the reaction CH4* → CH3* + H* on Ru/Si-terminated CsCl-type RuSi(110) precovered with 8.2 CH3 per nm², 0.97 nm² cell; harmonic transition-state theory on rev-vdW-DF2 (remark: this method missed its lab check on clean surfaces' barriers; the barrier may be too high, as the path starts above the reactants' lowest state; the surface itself rearranges; the layer rearranges into a higher form than its reference, and a lower one may exist); log10 γ (reaction probability per gas-phase collision with the surface, no blocking by the layer, 300 °C): -18.5
non-crystalline In–Ga–Zn oxide with [In]:[Ga]:[Zn] = 1:4:1, In atom (bonded to 5 O; to 4 O without the defect; 3.35 Å from the defect) at an O vacancy with one H 3.1 Å away (charge -1; as H on metal; the missing O was bonded to 3 Ga; the metals nearest to the vacant site are Ga at 1.6 Å, Ga at 2.3 Å, Ga at 2.6 Å, Ga at 3.0 Å and Zn at 3.2 Å); r2SCAN (remark: not checked against measurements; a learned potential made the glass; it may ionize in a larger cell; metals trap two of the electrons, and in HSE06 such forms are almost never as stable as charge +1; includes a lasting rearrangement of the glass; without the cell's charged background, about 0.2 eV higher per unit of positive charge; with the core hole its sign may differ); initial-state contribution to the In 1s binding energy shift from the average over In atoms in the defect-free film: 0.16 eV; defect-induced initial-state shift in the In 1s binding energy of the same atom: -0.25 eV
gas-phase protolysis MgCp2 + N2H4 → Mg(NH2NH)Cp + CpH; ωB97X-D3(BJ); ΔS_rxn at 298 K and 1 bar: 39.9 J/(mol K); zero-point energy difference (products minus reactants): -5.1 kJ mol⁻¹
monoclinic HfO₂ (space group P2₁/c), Fe interstitial (Feᵢ), total magnetic moment 2 μB for q = 0 and 1 μB for q = -1; HSE06 (remark: such energies were too low in their lab check); vertical photoionization energy for electron emission from charge state -1: 1.39 eV
one adsorbed Sn atom on an Ti(0001) substrate; PBEsol (remark: the same calculation in r2SCAN+rVV10 missed its lab check on metal adatoms; the program warned about an electronic state); energy of adsorption from the free atom (negative for stable adsorption): -4.555 eV
Si₄₂C₁₀O₆₄ model of amorphous silicon oxycarbide containing 9 at.% carbon and no hydrogen, reaction Si-C + HCl → Si-Cl + H-C of one molecule with one Si-C bond, r(Si–C) = 1.88 Å, one bond selected for low ETS, attacked Si CN = 2 (O) + 2 (C), leaving C CN = 4 (Si), θ(Si–C–Si) = 87°/109°/139° to this bond; transition-state theory on r2SCAN+rVV10 (remark: not checked against measurements; the glass is a bond-switching model; may be several orders of magnitude too high; rough, as the saddle's unstable mode wasn't resolved; no tunnelling or back reaction); log10 rate coefficient (s⁻¹, molecule already at the bond, 25 °C): -18.4; log10(r/s⁻¹) for the per-bond rate r at 25 °C and an equilibrium gas pressure of 1 bar: -18.7
model 3 of SiO₂ on polar 4H-SiC surfaces, Si atom (bonded to 1 H at 1.79 Å and 4 C at 1.89 to 1.93 Å; bonded to the added H; 6.4 Å into the 4H-SiC from the interface at the C face (000-1) of 4H-SiC) at interstitial H (charge -1; 7.0 Å into the 4H-SiC from the interface at the C face (000-1) of 4H-SiC) in a stack; r2SCAN ΔSCF on HSE06 geometries (remark: atoms' shifts narrowly missed their lab check; one small model of the interface; the frozen core made Si's shifts 12% too large in test molecules); Si 2p binding energy shift with respect to the same atom without the defect: -0.54 eV
rhombohedral Bi2Se3 (space group R-3m), interstitial C; r2SCAN+rVV10 (remark: the spin is unsure; a lower state may be missing); no. of unpaired e⁻ (charge +4): 0.0; no. of unpaired e⁻ (charge +3): 1; no. of unpaired e⁻ (charge +2): 0.0; no. of unpaired e⁻ (charge +1): 1; no. of unpaired e⁻ (charge 0): 2; no. of unpaired e⁻ (charge -2): 0.0